Computed values

β-Si3N4 (space group P63/m), Cr on the Si site, charge +1, spin 1/2, about Cs symmetry, nucleus: N with 2 Si at 1.76 to 1.77 Å and 1 Cr at 1.77 Å, 1.77 Å from the atom with the most spin, mean of 3 alike; DFT-HSE06; principal component of A(¹⁴N) with the smallest absolute value -4.24 MHz; intermediate-magnitude principal value of the ¹⁴N hyperfine tensor -8.13 MHz; A(¹⁴N) principal value (largest in magnitude) -16.9 MHz; core-polarization contribution to the ¹⁴N isotropic hyperfine coupling constant 4.43 MHz
AlN, P on the N site, charge +1, spin 1/2, about C3v symmetry, nucleus: N with 4 Al at 1.88 to 1.91 Å, 3.15 Å from the atom with the most spin, mean of 3 alike; DFT-HSE06; principal component of A(¹⁴N) with the smallest absolute value 1.78 MHz; intermediate-magnitude principal value of the ¹⁴N hyperfine tensor 1.83 MHz; A(¹⁴N) principal value (largest in magnitude) 9.01 MHz; core-polarization contribution to the ¹⁴N isotropic hyperfine coupling constant -2.30 MHz